Calculated properties

## Cl2I2La3O12Y (P1, #1)
r²SCAN results
net spin moment: 0.00 μB/atom